r2SCAN+rVV10 predicts that the band of the rock of SiH2 bonded to two Si (one mode per cell) at the reacting site before the step Cl* + H* → HCl(g) (with one atom from each of two neighbouring top atoms that aren't dimerised (SiH-Cl and SiH-H); each site atom also has an outer H) on otherwise hydrogen-saturated 2×1 silicon (001) surface (simulation cell of 2.4 nm²) (remark: less sure, as it couples to atoms that were held) has an ω_harm of 383 1/cm and a harmonic frequency with H replaced by D of 300 1/cm.